Computed values

Crystal	Space group	System	Functional	Result
cesium sodium scandium chloride (Cs2NaScCl6)	#123	P4/mmm order with 67% unlike pairs	DFT-HSE06	volume 30.1 Å³/atom
Cs2CuTe2	C2/m	on the lattice of Cs2PdTe2	DFT-HSE06	computed E_gap 0.00 eV